Computed values

When ZnAl3O5 in P-1 is calculated with DFT (r2SCAN), the formation energy is -2.87 eV/atom. We ran r²SCAN+U on Cu7PdO6 in C2/m and found that its formation energy is -0.68 eV/atom. We ran DFT (r2SCAN) on BaSr2Fe4Ru2Ge6 in I4/mmm and found that its formation energy is -0.34 eV/atom. When Cr2(CN2)3 in R-3c is calculated with DFT (r2SCAN), the formation energy is -0.27 eV/atom. When Co2FeRuS5 in Cm is calculated with r²SCAN+rVV10, the formation energy is -0.38 eV/atom. We ran DFT (r2SCAN) on LiAg2VO4 in Pmn21 and found that its formation energy is -1.64 eV/atom. We ran DFT (r2SCAN) on InReO4 in I41md and found that its formation energy is -1.67 eV/atom. We ran DFT (r2SCAN) on VAu2N in Pm and found that its formation energy is -0.62 eV/atom.